HSE06-D3(BJ)//r2SCAN+rVV10 gives the etch step (*Si)2(*SiH)SiH + HF(g) + H2O(g) → (*Si)2(*SiH)SiF + H2(g) + H2O(g) (HF replacing H, with H2O as the proton's relay) on Si(100)-(2×1):H with one H on each dimer atom (1.18 nm² cell) (remark: r2SCAN+rVV10 missed its lab check on barriers) an activation energy from the adsorbed state of 1.21 eV, a transition-state energy vs. reactants at infinite separation of 0.55 eV, a reverse activation energy from the adsorbed products of 1.78 eV and a maximum energy climb along the path through desorption, from any state to a later one of 1.21 eV. HSE06-D3(BJ)//r2SCAN+rVV10 gives the etch step (*NH)(*O)2SiF + HF(g) + HF(g) → (*NH)(*O)SiF2 + *OH + HF(g) (HF breaking the Si-O back bond, with a second HF as the proton's relay; NH in place of one of the site's O neighbours) on α-cristobalite SiO2 cut along the (101) plane and hydroxylated to 4.9 Q³ Si–OH groups per nm² (1.63 nm² cell) (remark: r2SCAN+rVV10 missed its lab check on barriers; a higher saddle may lie on the way) an activation energy from the adsorbed state of 1.58 eV, a relative TS energy (separated reactants = 0) of 0.39 eV and a reverse activation energy relative to the adsorbed products of 0.63 eV. RPBE//r2SCAN+rVV10 predicts that the reaction SiH4(g) → SiH3* + H* (dissociative adsorption; SiH3 goes to the C atom and H to the Si atom) at an atom of a step's edge and a top atom bonded to it (bare C and bare Si) on otherwise H-covered 4H-SiC(0001) with bilayer steps (2.62 nm² cell) (remark: r2SCAN+rVV10 missed its lab check on barriers) has an activation energy from the adsorbed state of 0.27 eV, a saddle-point energy relative to the separated reactants of 0.28 eV and a reverse barrier of 2.07 eV. HSE06-D3(BJ)//r2SCAN+rVV10 gives the etch step (*Ge)GeF3 + HF(g) + H2O(g) → *GeH + GeF4(g) + H2O(g) (HF breaking the last Ge-Ge back bond, with H2O as the proton's relay; once the site has reacted with 2 HF) on (100)-(2×1) Si0.5Ge0.5 with one H on each dimer atom (1.22 nm² cell) (remark: r2SCAN+rVV10 missed its lab check on barriers; one random arrangement of the alloy) an activation energy from the adsorbed state of 2.28 eV, a transition-state energy vs. reactants at infinite separation of 1.39 eV and a reverse activation energy from the adsorbed products of 0.93 eV. r2SCAN+rVV10 predicts that the reaction SiMe(NMe2)3 → C7H20N3Si* + H* (by C-H scission; SiMe(NMe2)3 = tris(dimethylamino)(methyl)silane) on clean (110) facet of W (1.13 nm² cell) (remark: this method missed its lab check on barriers; a lower path may exist) has an activation barrier from the adsorbed state of 0.46 eV and an ETS − E(separated reactants) of -1.53 eV. HSE06-D3(BJ)//r2SCAN+rVV10 gives the etch step (*N)2(*NH)Si(OH) + HF(g) → (*N)2(*NH)SiF + H2O(g) (HF replacing OH) on β-Si3N4(0001) slab capped with 6.0 NH2/nm² and 6.0 NH/nm² (1.50 nm² cell) (remark: r2SCAN+rVV10 missed its lab check on barriers) an activation energy from the adsorbed state of 1.75 eV, a relative TS energy (separated reactants = 0) of 1.08 eV and a reverse activation energy relative to the adsorbed products of 1.77 eV. rev-vdW-DF2//r2SCAN+rVV10 gives the reaction [C4H10O3Si]H* + MoCl5 → [C4H10O3Si]MoCl4* + HCl at a full inhibitor layer of butyltrihydroxysilane (bound by Si(nBu)(OH)3 → SiC4H11O3* + ½ H2; 5.6 per nm²) on clean TiN(100) (1.78 nm² cell) (remark: not checked against measurements; from a constrained structure, not a true saddle; its electronic state is in doubt; the adsorbed precursor is ionized, so this holds only at about one per cell) an activation barrier from the adsorbed state of 5.62 eV. HSE06-D3(BJ)//r2SCAN+rVV10 gives the ligand transfer F* + Ga(NMe2)3 → NMe2* + GaF(NMe2)2, which hands NMe2 to a top Hf atom (originally bonded to 5 F and 3 O) on fluorinated monoclinic HfO2(-111), with 18.3 F per nm² (1.31 nm² cell) (remark: r2SCAN+rVV10 missed its lab check on barriers; a higher saddle may lie on the way; a lower path may exist; the starting site has a lower form; the surface is metastable, as it has a lower form) an activation energy from the adsorbed state of 0.44 eV, a transition-state energy vs. reactants at infinite separation of -0.75 eV, a reverse activation energy from the adsorbed products of 0.76 eV and a maximum energy climb along the path through desorption, from any state to a later one of 1.85 eV.